Simulation summary

HSE gives CuAu-ordered AlGaAs2 (No. 115) (+3% biaxial strain in (110), no Poisson relaxation) a calculated bandgap of 1.17 eV.
HSE06@PBE gives BaSnHf2O6 (P4/mmm) a calculated bandgap of 4.30 eV.
GGA-PBEsol gives Sc3Ga5BAl3N12 (No. 157) a calculated bandgap of 2.30 eV.
GGA-PBEsol gives SnSiGeAs4 (No. 3) (ε_biax = -1.5% in the (001) plane) a calculated bandgap of 0.00 eV.